Crystal & System & Method & Remark & (-1/-2) charge transition level above the VBM of monolayer WS$_2$ [eV] \\
\hline
O at an interstitial site near the interface between the WS$_2$ monolayer and its amorphous HfO$_2$ overlayer & 3.7 Å inside a-HfO$_2$ from interface 2, Hf coordination number 2 (q = 0) and 4 (q = -2) & r2SCAN+rVV10 & one site in one model; one charge is only metastable; includes a wider rearrangement of the stack; its depth differs with its charge; the same calculation in HSE06 missed its lab check & -0.11 \\